DFT results

[HSE06 hybrid DFT] diamond cubic elemental silicon (space group Fd-3m, #227), substitutional Ir dopant, net spin 1 μB at charge 0 and 0 μB at charge -1: ε(−/0) − E_v = 0.93 eV, E_c − ε(−/0) = 0.21 eV; vs expt.: Si (Fd-3m): defect level below the conduction band = 0.24 eV (for Ir, acceptor, substitutional, DLTS)
[DD-r²SCAN] w-aluminium nitride, P substitutional on N, net spin 1 μB at charge +1 and 0 μB at charge 0: ε(0/+) − E_v = 1.40 eV, E_c − ε(0/+) = 5.25 eV
[HISS] 4H-SiC (space group P63mc), N on C's site next to a vacancy of C, on the hexagonal site of C and the quasi-cubic site of C, net spin 0 μB at charge +1 and 1 μB at charge 0, in a metastable form at charge +1 (remark: this method missed its lab check): ε(0/+) − E_v = 1.98 eV, E_c − ε(0/+) = 1.70 eV
[DD-RSH-CAM] MgZnO2 (space group Pmc2_1, #26), Pt at an interstitial site, an ordered alloy (remark: a lower state may be missing; spin-orbit coupling matters here, and is left out; less sure for a partly filled d or f shell; the host's gap may be too wide; this method missed its lab check): ε(+/2+) − E_v = 2.75 eV, E_c − ε(+/2+) = 2.98 eV, ε(0/+) − E_v = 3.22 eV, E_c − ε(0/+) = 2.51 eV